We ran r2SCAN meta-GGA on Ca2SrO3 (C2/m, #12) and found that its magnetic moment is 0.00 μB per atom. When TaIn2ScO6 (P312, #149) is calculated with r2SCAN meta-GGA, the magnetic moment is 0.00 μB per atom. When Al6Zn3CrW2 (P2_1/m, #11) is calculated with r2SCAN+rVV10, the magnetic moment is 0.00 μB per atom. We ran r2SCAN meta-GGA on NiSm4Li (F-43m, #216) (remark: 4f moments left out) and found that its magnetic moment is 0.00 μB per atom. We ran HSE06 hybrid DFT on wurtzite CuI and found that its magnetic moment is 0.00 μB per atom. We ran r2SCAN meta-GGA on InMgBO4 (Pnma, #62) and found that its magnetic moment is 0.00 μB per atom. We ran r2SCANh on CrRbTe2 (R-3m, #166) (remark: the magnetic order is undecided) and found that its magnetic moment is 0.75 μB per atom. We ran r2SCAN+rVV10 on Nb3Se8Br4 (P-1, #2) and found that its magnetic moment is 0.00 μB per atom. When MoAlZnO4 (P-4m2, #115) is calculated with r2SCAN meta-GGA, the magnetic moment is 0.00 μB per atom. We ran r2SCAN meta-GGA on Pd3Cu19Ag2Au12 (C2/m) and found that its magnetic moment is 0.00 μB per atom. We ran r2SCAN meta-GGA on SnTaHfB3 (Cmcm, #63) and found that its magnetic moment is 0.00 μB per atom. When Ba3C12O2 (P-3m1, #164) is calculated with r2SCAN meta-GGA, the magnetic moment is 0.00 μB per atom.